{"compound": "B2 AlIr", "space_group": "Pm-3m, cubic", "system": "(210)-oriented surface", "method": "r²SCAN", "surface energy [J/m²]": 2.38}
{"compound": "Zr3Y4O12", "space_group": "P-1, triclinic", "method": "r2SCAN0", "electronic permittivity": 3.80, "lowest optical vibration at Γ [cm⁻¹]": 123, "highest vibration at Γ, with the longitudinal shift [cm⁻¹]": 743}
{"compound": "GaBa2", "space_group": "C2/m, monoclinic", "method": "r²SCAN", "spin polarisation of the current, negative for the minority spin [%]": 0.00, "lowest plasma frequency of any direction [eV]": 1.35, "highest plasma frequency of any direction [eV]": 2.35, "resistivity times mean free path [10⁻¹⁶ Ω m²]": 35.3, "resistivity times mean free path, along the best axis [10⁻¹⁶ Ω m²]": 21.8, "resistivity times mean free path, along the worst axis [10⁻¹⁶ Ω m²]": 57.6}
{"compound": "Al2AgLi2", "space_group": "R-3m, rhombohedral", "method": "r²SCAN", "formation energy [eV per atom]": -0.23}
{"compound": "InYBa2Te5", "space_group": "Cmc21, orthorhombic", "method": "r2SCAN's bands fitted to HSE06's (with spin-orbit coupling)", "band gap of the bands used, in HSE06 with spin-orbit coupling [eV]": 1.18}
{"compound": "CoTc2", "space_group": "Cmcm, orthorhombic", "method": "r²SCAN", "largest atomic moment [μB]": 1.48, "magnetisation [T]": 0.00, "size of the spin polarisation at Fermi level [%]": 0.00, "lead of parallel spins over the best other order [meV per magnetic atom]": -9}
{"compound": "Zr10In3Bi3", "space_group": "P-62m", "method": "the Boltzmann equation for a metal (on r2SCAN's electron-phonon coupling, with PBEsol's spin-orbit correction)", "mean free path of electrons at 300 K in r2SCAN, with any correction for spin-orbit coupling [nm]": 3.7, "phonon-limited resistivity at 300 K in r2SCAN, with any correction for spin-orbit coupling [μΩ cm]": 85.80, "resistivity at 300 K of a square wire 8 nm wide in r2SCAN, with any correction for spin-orbit coupling [μΩ cm]": 60.3, "Drude lifetime of the electrons at 300 K in r2SCAN, with any correction for spin-orbit coupling [fs]": 11.3, "ratio of the highest to the lowest resistivity by direction in r2SCAN, with any correction for spin-orbit coupling": 2.66, "phonon-limited resistivity at 300 K along the best direction in r2SCAN, with any correction for spin-orbit coupling [μΩ cm]": 50.08}
{"compound": "moganite (SiO2)", "space_group": "C2/c", "method": "r²SCAN", "share of the positive part of the expansion at 300 K that modes with a negative Grüneisen parameter cancel, by r2SCAN [%]": 3, "mean linear thermal expansion at 300 K in the full quasi-harmonic approximation by r2SCAN [10⁻⁶/K]": 12.4, "experiment": "SiO2 (amorphous, fused silica): linear thermal expansion coefficient 0.55 10⁻⁶/K (mean)"}
{"compound": "CaAsP2", "space_group": "P-1, triclinic", "method": "r²SCAN", "formation energy [eV per atom]": -0.72}
{"compound": "Ga2NiCa", "space_group": "Cmcm, orthorhombic", "method": "r²SCAN", "bulk modulus [GPa]": 67}
{"compound": "ordered Mg0.4Cd0.6Se", "space_group": "I-4m2, tetragonal", "method": "r²SCAN", "lattice thermal conductivity in its best direction at 300 K by the Boltzmann equation in r2SCAN [W/(m K)]": 6.02}
{"compound": "ScPa", "space_group": "P4/mmm, tetragonal", "method": "r2SCAN+rVV10", "remark": "the magnetic order is undecided", "largest atomic moment [μB]": 0.40, "magnetisation [T]": 0.00, "size of the spin polarisation at Fermi level [%]": 0.00, "lead of parallel spins over the best other order [meV per magnetic atom]": -3}
{"compound": "AlZnSbTe", "space_group": "R3m, rhombohedral", "method": "Boltzmann equation in r2SCAN+rVV10", "share of the lattice thermal conductivity that is tunnelling between modes at 300 K by the Boltzmann equation in r2SCAN [%]": 0.32, "ratio of the best direction's lattice thermal conductivity to the worst's at 300 K by the Boltzmann equation in r2SCAN": 1.11, "lattice thermal conductivity in its worst direction at 300 K by the Boltzmann equation in r2SCAN [W/(m K)]": 15.23, "mean width of the phonons, as a share of their frequency, at 300 K by the Boltzmann equation in r2SCAN [%]": 0.66, "mean lattice thermal conductivity in r2SCAN with dispersion forces at 300 K [W/(m K)]": 16.3}
{"compound": "Zr2Y3N4", "space_group": "P-3m1, trigonal", "system": "(0001)-oriented surface", "method": "GGA-PBEsol", "surface energy [J/m²]": 1.05}
{"compound": "Ba2LaO3", "space_group": "Immm", "method": "r²SCAN", "London penetration depth without defects in r2SCAN, with any correction for spin-orbit coupling [nm]": 61, "coherence length without defects in r2SCAN, with any correction for spin-orbit coupling [nm]": 1032, "product of λ and the phonons' mean square energy in r2SCAN, with any correction for spin-orbit coupling [meV²]": 253, "logarithmic mean energy of the phonons that couple in r2SCAN, with any correction for spin-orbit coupling [meV]": 18.8, "depairing current density without defects [MA/cm²]": 2.65}
{"compound": "NiNb2Si2", "space_group": "P4/mbm, tetragonal", "method": "r²SCAN", "formation energy [eV per atom]": -0.56}
{"compound": "Ir2Co5", "space_group": "C2/m, monoclinic", "method": "r2SCAN, with independent particles", "film's extinction coefficient k at 193 nm": 1.74, "film's refractive index n at 193 nm": 1.19, "thickness for an optical density of 3 at 193 nm [nm]": 64}
{"compound": "YScSe3", "space_group": "Cmcm", "system": "(021) surface", "method": "r²SCAN", "surface energy [J/m²]": 0.53}
{"compound": "Sr4BiNTe", "space_group": "I4mm", "system": "temperature: 600, carriers: holes, doping: 19", "method": "r2SCAN's bands with HSE06's correction to the gap (with spin-orbit coupling)", "calculated band gap with spin-orbit coupling [eV]": 1.13}
{"compound": "PdK2O2", "space_group": "Immm, orthorhombic", "system": "start: r²SCAN", "method": "G0W0 from r2SCAN", "least direct gap by G0W0 from r2SCAN [eV]": 3.91, "excess of the least direct gap over the band gap by G0W0 from r2SCAN [eV]": 0.22}
{"compound": "Pt2Rh7", "space_group": "C2/m, monoclinic", "method": "rev-vdW-DF2", "calculated band gap [eV]": 0.00}
{"compound": "Co7Ta6", "space_group": "R-3m, rhombohedral", "method": "r2SCAN+rVV10", "volume [Å³ per atom]": 13.3}
{"compound": "TaHf4C4", "space_group": "I4/m, tetragonal", "method": "r²SCAN", "shear modulus [GPa]": 140, "Young's modulus [GPa]": 347}
{"compound": "Zn2CuTeO6", "space_group": "Ibca, orthorhombic", "method": "r2SCAN+U", "shear modulus [GPa]": 64, "Young's modulus [GPa]": 169}
{"compound": "HgK2SiTe4", "space_group": "I-42m, tetragonal", "system": "temperature: 300", "method": "HSE", "lattice thermal conductivity along c at 300 K by the Boltzmann equation in HSE06 [W/(m K)]": 0.92, "rise in the lattice thermal conductivity in HSE06 at 300 K with one isotope of each element [%]": 2.5}
{"compound": "BaTbCuO2(BO3)", "space_group": "P4bm", "method": "r2SCAN+U", "remark": "4f moments left out", "magnetic moment [μB per atom]": 0.00}
{"compound": "Bi2Si3O9", "space_group": "P63/m, hexagonal", "method": "r2SCAN+rVV10", "shear modulus [GPa]": 49, "Young's modulus [GPa]": 118}
{"compound": "ordered GaSb0.75As0.25", "space_group": "I-42m, tetragonal", "method": "r²SCAN", "electronic permittivity": 14.54, "experiment": "GaSb0.75As0.25 (alloy): electronic permittivity 12.1 (film, 77 K, spectral thermal emittance)"}
{"compound": "Cd3Te2S", "space_group": "P3m1", "method": "HSE06+D3", "calculated least direct gap [eV]": 1.05, "calculated band gap with spin-orbit coupling [eV]": 0.75, "density [g/cm³]": 5.70, "energy above competing phases [meV/atom]": 45}
{"compound": "AlGe3C3N", "space_group": "Pm, monoclinic", "method": "at 0 K, r2SCAN", "largest clamped Pockels coefficient r [pm/V]": 0.50, "largest clamped n³r over the permittivity along the field [pm/V]": 0.85, "clamped n³r in the best direction [pm/V]": 8.6}
{"compound": "Ga3LiCs2F12", "space_group": "R-3m, rhombohedral", "method": "r2SCAN0", "static dielectric constant": 9.0}
{"compound": "Ga4HgSb4Te", "space_group": "R3m, rhombohedral", "system": "(11-20)-oriented surface", "method": "r²SCAN", "surface energy [J/m²]": 0.45}